| Crystal | System | Functional | Remark | Nearest-neighbour distance from the molecule's Hf to surface Ru [angstrom] | Nearest-neighbour distance from the molecule's N to surface Ru [angstrom] | Maximum Hf-N bond elongation upon adsorption [%] | net charge of the adsorbed molecule by Bader charge analysis [e] |
|---|---|---|---|---|---|---|---|
| clean Ru(0001) surface | tetrakis(dimethylamido)hafnium adsorbed, 1.01 nm² supercell | r2SCAN+rVV10 | crowded by its periodic images | 2.85 | 2.22 | 5 | 0.01 |